* p(2×1)-O/Mo(110) (0.5 ML, threefold hollow), surface Mo atom (bonded to 2 O and 10 Mo, and to S of the adsorbate; 1.1 Å below the adsorbate-free surface's top heavy atom) beside reacted HexSH (split into C6H13S (on Mo) and H (on Mo)), adsorbed at an areal density of 0.89/nm²: PBEsol ΔSCF on r2SCAN+rVV10 geometries (remark: its lab check passed, but had no case like this; other products may be lower) binding energy of the Mo 3d5/2 photoemission line (zero at the Fermi level, calibrated using one measured line) 228.28 eV, Mo 3d5/2 binding energy shift relative to the substrate peak 0.39 eV